AgCuSn2 (space group P3m1, #156); MACE-MPA-0 (machine-learned potential); bulk modulus B0 57 GPa